r²SCAN+rVV10 run on RbSbTe2 (R-3m) finished: electron effective mass m* = 0.18 m_e